[PBE] ZrRe2O8 in P-3m1: density of states within about 0.4 eV of the Fermi level = 0.413 states/eV per atom
[rev-vdW-DF2] TaMo3S4Se4 in P3m1, +2% biaxial strain in the (0001) plane: density of states within about 0.4 eV of the Fermi level = 0.216 states/eV per atom, energy relative to the unstrained cell = 10.68 meV/atom, mean in-plane stress, positive in tension = 4.428 GPa
[PBEsol] RuCoNi2Si8 in #99, -3% (100) biaxial strain: density of states within about 0.4 eV of the Fermi level = 0.286 states/eV per atom, energy relative to the unstrained cell = 24.03 meV/atom, mean in-plane stress, positive in tension = -9.790 GPa
[r2SCAN] Fe3CoNi8 in #47: density of states within about 0.4 eV of the Fermi level = 0.532 states/eV per atom, spin polarisation near the Fermi level = -49.00 %, largest spin moment on one atom = 3.135 μB
[PBEsol] Hf2TaSiO8 in #115, under an applied pressure of 1.5 GPa: density of states within about 0.4 eV of the Fermi level = 0.207 states/eV per atom
[r2SCAN] BiRuO3 in #99: density of states within about 0.4 eV of the Fermi level = 0.474 states/eV per atom
[PBE+D3(BJ)] Hf2ZrNbS8 in #164: density of states within about 0.4 eV of the Fermi level = 0.215 states/eV per atom
[GFN1-xTB (tight binding)] CSi5 in P-6m2: density of states within about 0.4 eV of the Fermi level = 0.140 states/eV per atom
[r2SCAN] orthorhombic PdS2 in Pbca: density of states within about 0.4 eV of the Fermi level = 0.134 states/eV per atom
[r2SCAN] MgNi2P in #62, +0.5% [001] uniaxial strain: density of states within about 0.4 eV of the Fermi level = 0.361 states/eV per atom
[PBE+D3(BJ)] W3VS8 in #25, -0.8% [100] uniaxial strain: density of states within about 0.4 eV of the Fermi level = 0.236 states/eV per atom, energy relative to the unstrained cell = 0.828 meV/atom, uniaxial stress, positive in tension = -1.865 GPa
[PBEsol] Ba3SrZr2Nb2O12 in #107, -0.5% [001] uniaxial strain: density of states within about 0.4 eV of the Fermi level = 0.195 states/eV per atom, energy relative to the unstrained cell = 0.368 meV/atom, uniaxial stress, positive in tension = -1.530 GPa
[WC] Mo2C in Fd-3m: density of states within about 0.4 eV of the Fermi level = 0.561 states/eV per atom
[WC] CaMg14Nb in #187, (0001)-plane biaxial strain: +1.6%, cell clamped out of plane: density of states within about 0.4 eV of the Fermi level = 0.610 states/eV per atom
[rSCAN] HfTi3AlN3 in #187, +1% [11-20] uniaxial strain: density of states within about 0.4 eV of the Fermi level = 0.279 states/eV per atom
[optB88-vdW] Ag5Cu2Al5 in #156, shear strain of +4.5% between the [1-100] and [11-20] directions: density of states within about 0.4 eV of the Fermi level = 0.327 states/eV per atom, shear stress = 0.650 GPa
[r2SCAN] Ge3BiGaTe6 in #160 (remark: doubtful: the average over energy may be far from the value at the Fermi level itself, and can even change the other way): density of states within about 0.4 eV of the Fermi level = 0.328 states/eV per atom
[r2SCAN+rVV10] ZrTiTa2Ir4Si4 in #6, -2% (001) biaxial strain: density of states within about 0.4 eV of the Fermi level = 0.468 states/eV per atom
[LDA (VWN)] MoReS2Se2 in #6: density of states within about 0.4 eV of the Fermi level = 0.190 states/eV per atom
[r2SCAN] NbMoGe2Si2 in #6, (001)-plane biaxial strain: +1.5%, cell clamped out of plane: density of states within about 0.4 eV of the Fermi level = 0.326 states/eV per atom, energy relative to the unstrained cell = 8.015 meV/atom, mean in-plane stress, positive in tension = 5.482 GPa
[PBEsol] Mg2ScV in #47, spin-restricted: density of states within about 0.4 eV of the Fermi level = 1.441 states/eV per atom
[r2SCAN] W2GeSiO8 in Pmmm, +6.75% shear strain between [001] and [100]: density of states within about 0.4 eV of the Fermi level = 0.312 states/eV per atom
[PBE] Ta2TiAl9 in #69: density of states within about 0.4 eV of the Fermi level = 0.271 states/eV per atom
[LDA] W2MoVS8 in Pmm2, -0.75% biaxial strain in the (010) plane: density of states within about 0.4 eV of the Fermi level = 0.239 states/eV per atom, energy relative to the unstrained cell = 1.724 meV/atom, mean in-plane stress, positive in tension = -2.240 GPa
[revTPSS] TaVCN in P31m: density of states within about 0.4 eV of the Fermi level = 0.619 states/eV per atom
[LDA] W2MoNbSe8 in #156, under an applied pressure of 4 GPa: density of states within about 0.4 eV of the Fermi level = 0.211 states/eV per atom
[revPBE] Ti2W2AlC3 in #156: density of states within about 0.4 eV of the Fermi level = 0.291 states/eV per atom
[PBE] MnIn4 in Im-3m: density of states within about 0.4 eV of the Fermi level = 0.397 states/eV per atom, largest spin moment on one atom = 2.314 μB
[PBEsol] VNb2TaO8 in #10, -0.5% (100) biaxial strain: density of states within about 0.4 eV of the Fermi level = 0.452 states/eV per atom, spin polarisation near the Fermi level = 32.78 %, largest spin moment on one atom = 1.717 μB, energy relative to the unstrained cell = 0.364 meV/atom, mean in-plane stress, positive in tension = -1.093 GPa
[PBE] RuCo4Si10 in #166, -1.5% [0001] uniaxial strain: density of states within about 0.4 eV of the Fermi level = 0.383 states/eV per atom, energy relative to the unstrained cell = 1.766 meV/atom, uniaxial stress, positive in tension = -2.570 GPa
[r2SCAN] AlNb4VN6 in #156: density of states within about 0.4 eV of the Fermi level = 0.485 states/eV per atom
[PBEsol] Ta2Nb3MoC6 in #156, (11-20)-plane biaxial strain: -3%, cell clamped out of plane: density of states within about 0.4 eV of the Fermi level = 0.347 states/eV per atom, energy relative to the unstrained cell = 53.69 meV/atom, mean in-plane stress, positive in tension = -28.32 GPa